First-principles data

DFT-LDA run on monoclinic CuTe2Cl (P21/c, No. 14), 2D sheet, 2L finished: valence band maximum below the vacuum level = 5.32 eV